First-principles data

Formula	Symmetry	Case	Method	Electron work function [eV]
Sn2Ti5	C2/m, #12	(112) slab	DFT-PBEsol	4.32